With r²SCAN on r²SCAN+rVV10 geometries, we obtain for one NO molecule in SiO2 glass with six Si atoms per OH group (represented by Si36O75H6) (at one cell's bottleneck, in a ring of 10 Si and 10 O atoms, centred 2.34 Å from the nearest atom of the undisturbed glass, closest contact N to O 2.51 Å) (remark: not checked against measurements; the glass is a bond-switching model; the search can miss sites where the gas takes an electron or reacts) a barrier to permeation (highest point of the easiest path through the glass, relative to the free gas) of 0.42 eV and a barrier to diffusion (highest point of the easiest path through the glass, relative to the lowest site) of 0.57 eV.

Calculations on an O atom (bonded to 2 In, 1 Ga and 1 Zn; 2.46 Å from the defect) at an O vacancy with two H 2.1 and 4.1 Å away (charge +2; as one H on metal and a hydroxyl; the missing O was bonded to 1 In and 2 Ga; the metals nearest to the vacant site are Ga at 2.4 Å, In at 2.5 Å, Ga at 2.6 Å, In at 3.2 Å and In at 3.3 Å) in amorphous In-Ga-Zn oxide (In:Ga:Zn = 3:2:1) with HSE06 on r²SCAN geometries (remark: such values missed their lab check; a learned potential made the glass) yield a quadrupole coupling C_Q of ¹⁷O of -4.08 MHz.

With PBEsol with a finer k-mesh on r²SCAN+rVV10 geometries, we obtain for a shorted capacitor of polar (Pca21) ZrO2 (001) between NiAl(110) electrodes (8 cation planes thick, CsCl-type NiAl strained to fit the film, abrupt single-domain model, polarization counted from cubic fluorite) (remark: the same calculation in HSE06 missed its lab check; the electrode is strained by up to 7.8%; an electrode reconstructed) an electron barrier (interface that the polarization points toward) of 0.97 eV.

Calculations on InP (F-43m) with Pb on 3.12% of the In sites (6.1×10²⁰ cm⁻³) (periodic array of neutral dopants, at the undoped r2SCAN+rVV10 lattice, no spin-orbit coupling) with LAK on r²SCAN geometries (remark: not checked against measurements; its carriers are neither clearly free nor bound) yield a magnetic moment per dopant of 0.99 μB, a magnetic moment on Pb of 0.16 μB and a magnetic moment on Pb's neighbors of 0.47 μB.